formula & case & theory & remark & result \\
\hline
wurtzite-type GaN with calcium substituted on 8.33% and zirconium on 8.33% of the cation sites & fully relaxed, single Ga$_{40}$Ca$_{4}$Zr$_{4}$N$_{48}$ SQS & r²SCAN & not checked against measurements & clamped static relative permittivity perpendicular to the c axis 10.66; static dielectric constant parallel to c at constant strain, ε$_{∥}$^S 12.73 \\
wurtzite-type Al$_{0.67}$Sc$_{0.33}$N with magnesium substituted on 4.17% and silicon on 4.17% of the cation sites & fully relaxed, single Al$_{28}$Sc$_{16}$Si$_{2}$Mg$_{2}$N$_{48}$ SQS & r²SCAN & - & clamped static relative permittivity perpendicular to the c axis 9.53; static dielectric constant parallel to c at constant strain, ε$_{∥}$^S 12.83 \\
lutetium-doped wurtzite GaN (41.7% of cation sites) & fully relaxed, single Ga$_{28}$Lu$_{20}$N$_{48}$ SQS & LDA & not checked against measurements & clamped static relative permittivity perpendicular to the c axis 10.88; static dielectric constant parallel to c at constant strain, ε$_{∥}$^S 13.39 \\
hexagonal wurtzite BeO & no applied stress or strain & LDA & not checked against measurements & clamped static relative permittivity perpendicular to the c axis 6.58; static dielectric constant parallel to c at constant strain, ε$_{∥}$^S 7.31; ε$_{∞}$,⊥ 3.09; high-frequency relative permittivity ε$_{∞}$ along c 3.16 \\
yttrium-doped wurtzite AlN (16.7% of cation sites) & (0001) layer biaxially strained by -3%, one Al$_{40}$Y$_{8}$N$_{48}$ quasirandom cell, no configurational averaging & r²SCAN & not checked against measurements & clamped static relative permittivity perpendicular to the c axis 8.95; static dielectric constant parallel to c at constant strain, ε$_{∥}$^S 10.61 \\
wurtzite Al0.75Sc0.25N with Y on 16.7% of the cation sites & (0001) film at +3% biaxial strain, one quasi-random Al28Sc12Y8N48 cell & r²SCAN & not checked against measurements & clamped static relative permittivity perpendicular to the c axis 11.03; static dielectric constant parallel to c at constant strain, ε$_{∥}$^S 17.04 \\
wurtzite-type AlN with magnesium substituted on 16.7% and hafnium on 16.7% of the cation sites & (0001) layer biaxially strained by -1%, one Al$_{32}$Mg$_{8}$Hf$_{8}$N$_{48}$ quasirandom cell, no configurational averaging & GGA-PBEsol & not checked against measurements & clamped static relative permittivity perpendicular to the c axis 9.39; static dielectric constant parallel to c at constant strain, ε$_{∥}$^S 12.18 \\
lutetium-doped wurtzite GaN (8.33% of cation sites) & fully relaxed, single Ga$_{44}$Lu$_{4}$N$_{48}$ SQS & HSE & not checked against measurements & clamped static relative permittivity perpendicular to the c axis 9.54; static dielectric constant parallel to c at constant strain, ε$_{∥}$^S 10.88 \\